At the DD-RSH-CAM level, a Pd interstitial (Pd_i) in anatase TiO2 (No. 141) (remark: a further charge may be stable; a lower state may be missing; this method missed its lab check) shows a most positive thermodynamically stable charge state of 4 e and a lowest stable charge state q of 0.00 e.

At the DFT-HSE06 level, half-Heusler MgNiSb (No. 216) (remark: not checked against measurements) shows an areal ballistic conductance for transport normal to the (001) plane of 0.711 ×10¹⁵ S/m², an areal ballistic conductance for transport normal to the (110) plane of 0.699 ×10¹⁵ S/m², an areal ballistic conductance for transport normal to the (111) plane of 0.741 ×10¹⁵ S/m² and an average Sharvin conductance per unit area over all plane orientations of 0.718 ×10¹⁵ S/m².

At the RPBE//rev-vdW-DF2 level, bond scission in adsorbed CHCCHC to give 2 CHC* on Ir(211) shows a reaction barrier measured from the adsorbed reactant of 1.35 eV.

At the r2SCAN+rVV10 level, SiH2(NHtBu)2 adsorbed on a free monolayer of h-BN (coverage 0.74 per nm², intact) shows a net QTAIM charge of the adsorbate of -0.01 e and a shift in the local vacuum level above the surface upon adsorption of -0.01 eV.